When an additional Cl atom in a-WSi2 (in one cell, at the most stable site, with nearby atoms W 2.40, W 2.47, Si 2.81 Å away, without zero-point energy) is calculated with r2SCAN meta-GGA (remark: not checked against measurements; the glass itself settled at a site, which makes this unsure; a site's energy may be too low, if the glass itself settled; a most stable site has a host atom moved to another place, and a lower one may have been missed; a learned potential made the glass), the solution energy at the most stable site (per atom, from Cl2 gas) is 0.97 eV.

When an additional O atom in a-WN (mean over cells, without zero-point energy) is calculated with RPBE on rescaled r2SCAN geometries (remark: not checked against measurements; the glass itself settled at a site, which makes this unsure; a learned potential made the glass), the solution energy at the most stable site (per atom, from triplet O2 gas) is -2.00 eV.